First-principles data

r²SCAN gives interstitial H at the (211) twin boundary in θ-CuAl2 (one solute atom per 0.74 nm²) (remark: not checked against measurements) a change in ideal work of separation per segregant atom, Rice-Wang thermodynamic model, segregant remaining at its as-fractured site (negative if embrittling) of -0.23 eV, a change in ideal work of separation per area, solute remaining where cleavage leaves it of -0.05 J/m2 and a free-surface segregation energy of an interstitial solute in bulk CuAl₂, solute at its post-cleavage position without relocation (negative if favourable) of -0.36 eV.
PBEsol gives B at the Σ11 (113)[11̄0] symmetric tilt grain boundary of fcc Ir (one solute atom per 0.86 nm²) (remark: only its sign in r2SCAN was checked against measurements) a Rice-Wang change in cleavage work per impurity atom (negative when embrittling), impurity at its minimum-energy site on either cleaved surface of -0.84 eV.
r²SCAN predicts that Ni-doped Σ5 (001) twist grain boundary in fcc Rh (one solute atom per 0.72 nm²) (remark: only its sign was checked against measurements) has a Rice-Wang change in cleavage work per impurity atom (negative when embrittling), impurity at its minimum-energy site on either cleaved surface of -0.02 eV and a Δ(2γ_int), solute at its most stable site on either fracture surface of 0.00 J/m2.
PBEsol predicts that N at the coincidence interface of Ru(0001) with bcc Ta(110) (one solute atom per 0.76 nm², matched at 6:5 surface cells, rotated by 19.5°, Ta strained by 0.2% and -1.8%) (remark: the same calculation in r2SCAN missed its lab check; an idealized interface, with no sites tried inside the Ta; the conductor would break within itself first) has a free-surface minus interface segregation energy per solute atom (Rice-Wang, negative = embrittling), with the solute on the Ta fracture surface of -1.11 eV.